DFT results

According to DFT-LDA, an antimony substitutional on selenium (Sb_{Se}) in K₂HgSeTe (space group P2₁/m, No. 11) (1 of 6 replaced) has a total spin magnetic moment of the cell of 1 μB and a highest spin magnetic moment among all atomic sites of 0.766 μB.